DFT results

triclinic RbCdSbBr3Cl3 (space group #1) was studied in r2SCAN+SOC, where its E_form equals -1.32 eV/atom.

Within r2SCAN, tetragonal Mg-Sc-Ag compound Mg2ScAg3 (space group #123) is found to have a lattice constant a of 3.318 Å, a c of 10.19 Å, a mass density of 6.173 g/cm^3, an average nearest-neighbor distance ⟨dNN⟩ of 2.881 Å and an average bond length from Mg to its 14 closest atoms of 3.073 Å.

trigonal hafnium zirconium titanium nitride (Hf2ZrTiN4) (space group #156) was studied in PBEsol, where its ρ(300 K) equals 17.9 micro-ohm cm.

Within RS-DDH, Cd3S2Te (space group I-4m2) is found to have a calculated energy band gap of 1.32 eV.

tetragonal MgCaGe2P4 (space group #82) was studied in HSE06, where its calculated Eg (direct) equals 1.631 eV.

Within HISS, cubic Ca-Zn compound CaZn (space group #221) is found to have a calculated energy band gap of 0.00 eV.

Mg2CoZn2Hg (space group C2/m) (on the lattice of Mg2CoZn2Cu) was studied in PBEsol, where its mean density of states in a window of roughly ±0.2 eV centred on EF equals 0.448 states/eV per atom.

cubic In-Al-Sn compound InAl2Sn (space group #225) was studied in HSE06, where its calculated energy band gap equals 0.00 eV.

Within PET-MAD-S 1.6 (machine-learned potential), tetragonal Cd4SSe2Te (space group #115) is found to have a modulus of rigidity (Hill average) of 16.19 GPa, a Hill-averaged Young's modulus of 43.59 GPa, a single-crystal elastic constant C11 of 74.48 GPa, a single-crystal elastic constant C12 of 27.83 GPa, a single-crystal elastic constant C13 of 41.01 GPa and a single-crystal elastic constant C33 of 57.41 GPa.

orthorhombic Al2InGaPSb3 (space group #38) was studied in PET-MAD-S 1.6 (machine-learned potential), where its mean atomic volume equals 28.3 Å³ per atom.

trigonal Sn5Ge4Si3 (space group #156) was studied in HSE06 (remark: doubtful: it includes the strain energy of another functional's geometry), where its E_form equals 0.15 eV/atom.

rhombohedral indium gallium phosphide (In2GaP3) (space group #146) was studied in PBEsol, where its directional harmonic mean hole mass ⟨1/mh*⟩⁻¹ equals 0.176 m_0.

monoclinic In4Al3P6Sb (space group #8) was studied in r2SCAN, where its wavenumber of the lowest-lying optical phonon at the Brillouin zone centre (negative if imaginary) equals 55.64 1/cm, its direction-averaged optical dielectric constant equals 9.122 and its n∞ (orientational average) equals 3.020.

Within SevenNet-0 (machine-learned potential), LuZrSbO6 (space group P312) is found to have a mean atomic volume of 13.2 Å³ per atom.

Within mBEEF, cubic K-Na-Bi compound K2NaBi (space group #216) is found to have a calculated energy band gap of 0.52 eV.

Within PET-OMat-S (machine-learned potential), hexagonal Sr-Li-Bi compound SrLiBi (space group #187) is found to have a wavenumber of the lowest-lying optical phonon at the Brillouin zone centre (negative if imaginary) of 68.95 1/cm.

Within LDA, hexagonal barium arsenide (BaAs) (space group #187) (constrained to the BaSb lattice) (remark: doubtful: the gap is so narrow that the bands may be crossed or inverted) is found to have a calculated energy band gap of 0.02 eV.

Within vdW-DF, orthorhombic zinc zirconium oxide (Zn2ZrO4) (space group #74) is found to have a mean atomic volume of 12.7 Å³ per atom.

monoclinic Na2ScSbS4 (space group #10) was studied in PBEsol, where its mean atomic volume equals 21.1 Å³ per atom.

gamma-TiCu (applied [100]–[001] shear of +1.5%) was studied in PET-OMAD-S (machine-learned potential), where its strain energy per atom equals 0.925 meV/atom and its shear stress σs equals 1.418 GPa.

Within PBEsol, orthorhombic GeSi5C2 (space group #25) (uniaxial strain ∥ [100]: +3.6%, transverse dimensions constant) (remark: without LO-TO splitting) is found to have a highest-frequency Γ mode without LO–TO splitting of 627 1/cm.

Within DD-RSH-CAM, tetragonal Zn2SSe (space group #122) is found to have a calculated Eg (direct) of 3.326 eV.

W4MoC5 (space group Amm2) was studied in PBEsol (remark: without LO-TO splitting), where its highest-frequency Γ mode without LO–TO splitting equals 687 1/cm.

Within BEEF-vdW, orthorhombic Zr3GeO8 (space group #47) is found to have an E_form of -2.92 eV/atom.